NaTl-type LiZn, point defect Cd<sub>Zn</sub>, 1 in 16
functional: PBE
substitution energy: -0.01 eV

Zn<sub>6</sub>S<sub>5</sub>Se in P3m1, point defect Sb<sub>S</sub> (site 3 of 5), 1 in 20
functional: PBE
substitution energy: 2.92 eV

SnGe<sub>2</sub>SeTe<sub>2</sub> in P3m1, point defect Cl<sub>Te</sub> (3-fold site), 1 in 8
functional: PBE
substitution energy: 0.14 eV

In<sub>2</sub>GaP<sub>2</sub>As in P3m1, point defect Pb<sub>In</sub> (site 4 of 4), 1 in 12
functional: PET-OMat-S (machine-learned potential)
substitution energy: 1.28 eV

In<sub>5</sub>Ga<sub>2</sub>AlSb<sub>8</sub> in Amm2, point defect Mg<sub>Ga</sub>, 1 in 4
functional: PET-MAD-S 1.6 (machine-learned potential)
substitution energy: -0.15 eV

Al<sub>2</sub>PAs in R3m, point defect Se<sub>As</sub>, 1 in 13
functional: PBEsol
substitution energy: 0.03 eV

TaGa3 in I4/mmm, Al substituting for Ga (site 1 of 2), 1 in 27
functional: PBEsol
substitution energy: 0.03 eV

indium monosulfide (InS) in Pnnm, point defect Cd<sub>In</sub>, 1 in 16
functional: LDA
remark: doubtful: it relaxed to a cell whose proportions differ from the given one's by over 8%
substitution energy: 0.93 eV